gaseous MoO3, name: molybdenum trioxide; ωB97M-V//ωB97X-D3(BJ); Mo 4d character of the excess-electron orbital in the relaxed anion: 52 %; Mo 5s character of the excess-electron orbital in the relaxed anion: 24 %; O 2p character of the excess-electron orbital in the relaxed anion: 17 %; residual weight of the relaxed anion's extra-electron orbital after projecting out the occupied free-atom shells: 7 %; root-mean-square (RMS) radius of the orbital occupied by the extra electron in the geometry-optimized anion: 1.5 Å